Calculated properties

| Formula | Space group | System | Functional | Remark | Result |
|---|---|---|---|---|---|
| HfV₃C₄ | Pm-3m, #221 | - | PBEsol+DMFT | - | largest persistent d-electron local moment in the paramagnet 0.153 μB; largest equal-time local magnetic moment of any d shell 1.737 μB; quasiparticle mass enhancement 1/Z 1.188 |
| Y₃Ru₂In | P4/mmm, #123 | +1% (110) biaxial strain | PBEsol | without LO-TO splitting | highest Γ-point phonon frequency 215 1/cm |
| CdSrICl3 | R3m | - | optB88-vdW | - | atomic volume 30.9 Å³ per atom |
| TiRhCuGa | F-43m, #216 | +2.4% (111) biaxial strain | r²SCAN+rVV10 | - | atomic volume 14.1 Å³ per atom |
| cobalt monosilicide | Pnma, #62 | +2.4% (001) biaxial strain | r²SCAN | - | maximum first-shell bond length around cobalt 2.367 Å; strain perpendicular to the (001) plane -1.836 % |
| Sc₂ZrTiCu₈ | I4/mmm, #139 | - | PET-OMat-S (machine-learned potential) | - | ΔEf -0.19 eV per atom |
| SnPb₂SiO₈ | Cmmm, #65 | - | r²SCAN | doubtful: the gap is so narrow that the bands may be inverted | average electron effective mass 0.14 m₀ |
| InGa₂AlAs₄ | Pmm2, #25 | - | HSE06 | - | lowest ω_opt(Γ) (< 0 if imaginary) 58.03 1/cm |
| germanium ditelluride | P2₁/c, #14 | under 6 GPa | r²SCAN+D3(BJ) | - | cell parameter a 6.440 Å; lattice parameter b 7.878 Å; lattice parameter c 6.652 Å; mass density 6.737 g/cm^3; average nearest-neighbor distance 2.587 Å; shortest center-to-vertex distance in the Ge coordination polyhedron 2.581 Å |
| RhCu₄ | I4/m, #87 | - | HSE12s | - | theoretical band gap Eg 0.00 eV |
| Ni₂CuSn | I4/mmm, #139 | +1% (001) biaxial strain | r²SCAN | without LO-TO splitting | highest Γ-point phonon frequency 243 1/cm |
| MgCu2VTe4 | I-42m | on the lattice of MgCu2SnTe4 | PBEsol+DMFT | - | largest persistent d-electron local moment in the paramagnet 1.787 μB; largest equal-time local magnetic moment of any d shell 2.437 μB; quasiparticle mass enhancement 1/Z 2.760 |
| Ti₃Ta₃Al₂C₄ | P3m1, #156 | - | GAM | - | atomic volume 12.6 Å³ per atom |
| AgNi₇ | P4/mmm, #123 | same cell size and shape as AgCu₇ | PBEsol | without LO-TO splitting | highest Γ-point phonon frequency 251 1/cm |
| WPtAg | P4/nmm, #129 | -1.2% (001) biaxial strain | HSE06 | - | average DOS within approximately ±0.2 eV of the Fermi level 0.346 states/eV per atom; E_strained − E_unstrained 5.323 meV per atom; average of the two in-plane principal stresses (tension taken as positive) -4.491 GPa |
| WNi₂ | P6/mmm, #191 | - | WC | without LO-TO splitting | highest Γ-point phonon frequency 349 1/cm |
| TaMo₈ | I4/mmm, #139 | strained +2.25% in shear between [001] and [100] | v2-sregTM | - | average DOS within approximately ±0.2 eV of the Fermi level 0.516 states/eV per atom |
| Hf₂TiS₂Se₄ | P-3m1, #164 | - | rVV10 | - | bulk modulus 37 GPa |
| Ti2V | P-3m1 | - | rev-vdW-DF2 | - | ΔEf 0.09 eV per atom |
| In₅Al₃Sb₈ | Cm, #8 | - | PBEsol | - | atomic volume 32.4 Å³ per atom |
| In₃Al₂P₄Sb | Imm2, #44 | - | PBEsol | - | bulk modulus 68 GPa |
| PtIr₂CuAl₄ | P4mm, #99 | - | PET-OMat-S (machine-learned potential) | without LO-TO splitting | highest Γ-point phonon frequency 388 1/cm |
| CaTe | Pm-3m | - | evGW@r²SCAN | - | theoretical direct band gap 1.256 eV |
| BaNiZn | P-6m2, #187 | - | PET-OMat-S (machine-learned potential) | - | lowest ω_opt(Γ) (< 0 if imaginary) 88.34 1/cm |